{"formula": "gas-phase dissociative ionization e⁻ + WEtCl5 → WCl5 + C2H5⁺ + 2 e⁻", "xc": "B2GP-PLYP-D3(BJ)//ωB97X-D3(BJ)", "remark": "not checked against measurements", "0 K thermochemical threshold energy [eV]": 9.17}